Simulation summary

ScGaAl2N4 in P-42m / GGA-PBEsol / orientationally averaged effective hole mass (harmonic average) 2.810 m_0 / GH 76.95 GPa / Young's modulus E in the Hill approximation 202.1 GPa / elastic stiffness constant C11 238.7 GPa / elastic stiffness constant C12 148.3 GPa
calcium selenogallate in P-42m / LDA (remark: doubtful) / orientationally averaged effective hole mass (harmonic average) 1.133 m_0
CsTaOBr2Cl2 in C2 / GGA-PBEsol (remark: doubtful) / orientationally averaged effective hole mass (harmonic average) 1.335 m_0
HfSi2S6 in P-31m / LDA / orientationally averaged effective hole mass (harmonic average) 0.736 m_0
ZrSi3C4 in P-4m2 / AK13 / orientationally averaged effective hole mass (harmonic average) 0.817 m_0
Ra3Sr2CaSe3Te3 in Cm / r²SCAN / orientationally averaged effective hole mass (harmonic average) 0.495 m_0 / highest Γ-point phonon frequency of the simulation cell 156.8 cm⁻¹ / energy of mixing ΔE_mix (reference states: RaSrSeTe and RaCaSeTe, both in space group R3m) 3.650 meV atom⁻¹
CuScCl4 in I-4 / vdW-DF-cx (remark: doubtful) / orientationally averaged effective hole mass (harmonic average) 5.210 m_0
LuZnAsO in R-3m / BLYP / orientationally averaged effective hole mass (harmonic average) 0.324 m_0
Ag2GaBSSe3 in P1 / r2SCAN+D3(BJ)-ATM / orientationally averaged effective hole mass (harmonic average) 0.758 m_0
MgAl2SnO6 in R3 / TASK / orientationally averaged effective hole mass (harmonic average) 1.956 m_0
Rb2NaP in P63/mmc / GGA-PBEsol (remark: doubtful) / orientationally averaged effective hole mass (harmonic average) 1.049 m_0
Sr2InO3Cl in P4/nmm / r²SCAN / orientationally averaged effective hole mass (harmonic average) 0.850 m_0
B4PAs2Sb in Pmm2 / SCAN+rVV10 / orientationally averaged effective hole mass (harmonic average) 0.238 m_0
NaCuF2 in R-3m / GGA-PBEsol (remark: doubtful) / orientationally averaged effective hole mass (harmonic average) 7.529 m_0
TiSi3C4 in R3m / LAK / orientationally averaged effective hole mass (harmonic average) 0.691 m_0
YSc2AlN4 in Pm / GGA-PBEsol / orientationally averaged effective hole mass (harmonic average) 0.523 m_0 / GH 47.57 GPa / Young's modulus E in the Hill approximation 128.9 GPa / polycrystalline Poisson's ratio ν (Hill average) 0.355 / polycrystalline longitudinal elastic wave velocity vl 7.218 km/s